PBE+U predicts that MnCo4O5 [P3m1] has a lattice constant a of 3.308 Å and a c-axis lattice parameter of 26.53 Å.